Q: What does hybrid DFT (HSE06) give for ZrTiSn$_2$S$_8$ [C2/m, No. 12]?
A: The calculated smallest direct gap is 0.993 eV.

Q: What does GAM give for MgCd$_2$Zn$_2$O$_5$ [P1, No. 1]?
A: The calculated smallest direct gap is 0.864 eV.